Task: estimate the r2SCAN result for BaSe3 (space group Cmcm) (remark: without LO-TO splitting).
Answer: top zone-centre optical mode 276 cm-1

Q: What does HISS give for Be$_{2}$MgCdSe$_{4}$ (space group I$\bar{4}$) (remark: without LO-TO splitting)?
A: The top zone-centre optical mode is 510 cm-1.

Task: estimate the HSE12 result for GePb$_{8}$C (space group R3m).
Answer: cell volume per atom 34.5 Å³/atom

Q: What does HSE06 give for wurtzite BeTe (space group P6$_{3}$mc)?
A: The cell volume per atom is 22.3 Å³/atom.

Q: What does PBEsol give for Hf2InN (space group P63/mmc) (+3% biaxial strain in the (11-20) plane) (remark: without LO-TO splitting)?
A: The top zone-centre optical mode is 543 cm-1.

Q: What does PET-OMat-S (machine-learned potential) give for RuNi$_{3}$ (space group I4/mmm) (remark: without LO-TO splitting)?
A: The top zone-centre optical mode is 270 cm-1.

Q: What does r2SCAN give for SrPt$_{4}$Ag (space group F$\bar{4}$3m) (with the lattice vectors of CaPt$_{4}$Ag)?
A: The ⟨d$_{NN}$⟩ is 2.814 angstrom and the average Sr-site bond length (16 nearest neighbors) is 3.160 angstrom.

Q: What does PBEsol give for Sr4CoAu (space group P4/mmm)?
A: The length of lattice vector a is 5.170 angstrom, the length of lattice vector c is 7.367 angstrom, the crystal density is 5.114 g/cm^3, the ⟨d$_{NN}$⟩ is 3.141 angstrom and the mean nearest-neighbour (NN) distance of cobalt for a coordination number of 8 is 3.124 angstrom.